Computed values

We ran r²SCAN on Fr3FeF6 (space group #225) (remark: doubtful) and found that its electron band mass is 7.52 m_0. When HfZrSn2S8 (space group #12) is calculated with optB88-vdW (remark: doubtful: it includes the strain energy of another functional's geometry), the heat of formation is -1.12 eV per atom. We ran r²SCAN-L on V(Hg)[0] in HgGeTe (space group #156) (27-site supercell, all Δμ = 0 relative to the elemental phases) (remark: doubtful: it includes the strain energy of another functional's geometry) and found that its E_form is 0.10 eV. We ran r²SCAN on Ta3Si (space group #82) and found that its volume is 16.8 Å³/atom. We ran HISS on Cd4HgS4Se(010) (space group #8) (4.2 Å thick film) and found that its electron affinity (EA) is 3.57 eV. When Pb(Sn) in Na2SnBr4 (space group #65) (1/4 substitution) is calculated with HSE06, the unit-cell parameter a is 8.523 Å, the b lattice parameter is 12.26 Å, the c-axis length is 4.323 Å, the mean distance between the dopant and its 6 nearest neighbours is 3.028 Å and the relative change in volume per atom is 0.449 %. We ran r²SCANh on pinchite (Hg5O4Cl2) and found that its calculated maximum gap around the Fermi energy is 1.278 eV and its calculated HOMO-LUMO energy gap ΔEHL is 1.278 eV. We ran AM05 on In2SnSiO6 (space group #157) (remark: doubtful: it includes the strain energy of another functional's geometry) and found that its heat of formation is -1.64 eV per atom.